First-principles data

1. Si3H8(ads) → SiH3SiHSiH3(ads) + H(ads) on Si-terminated IrSi(011) (axes b < a < c): harmonic transition-state theory on rev-vdW-DF2 (remark: this method missed its lab check on barriers; an adsorbate has partly split; it probably has a faster way to split; no saddle was found on the path) log10 of the site-normalized backward rate constant in s⁻¹ at unit coverages, 300 °C -3.4
2. elementary step NiF* → Ni* + F* on Ni/Si-terminated NiSi(111): harmonic transition-state theory on RPBE//rev-vdW-DF2 (remark: no saddle was found on the path) log10 of the site-normalized backward rate constant in s⁻¹ at unit coverages, 300 °C 4.5